We ran HSE06 on the (11-20) surface plane of Ta4CN3 [P-6m2] (7.4 Å thick) and found that its computed band gap is 0.00 eV.
We ran r2SCAN on the (110) surface plane of Zn3AuIr2 [P4/mmm] (8.7 Å thick) and found that its computed band gap is 0.00 eV.
When InCoIrHf [Imm2] is calculated with HSE06, the computed band gap is 0.00 eV.
We ran r2SCAN on the (110) surface plane of RuHfSb [F-43m] (13.2 Å thick) and found that its computed band gap is 0.00 eV.
We ran HSEsol+SOC on the (100) surface of SiSn [Pmna] (8.3 Å film, hydrogen-capped) and found that its computed band gap is 1.26 eV.
When Y4Ir2Pd [R-3m] is calculated with r²SCAN+SOC, the computed band gap is 0.00 eV.
When SnSr2BaO [P4/mmm] is calculated with r2SCAN, the computed band gap is 0.00 eV.
We ran HISS+SOC on a (101) film of SrNi2Ga2 (about 12 Å thick (on the ordered crystal's own axes), with In for the outermost Ga) and found that its computed band gap is 0.00 eV.
When CuMgSTe [Cc] is calculated with HSE06 (remark: doubtful), the computed band gap is 0.31 eV.
We ran PBEsol+D3 on ZnMgSeTe [R3m] and found that its computed band gap is 1.70 eV.
When the (010) surface plane of VMgO3 [Cmcm] (10.1 Å thick) is calculated with HSE12s, the computed band gap is 4.66 eV.
When the (11-20) surface plane of PbZnCa [P63mc] (11.8 Å thick) is calculated with LDA, the computed band gap is 0.00 eV.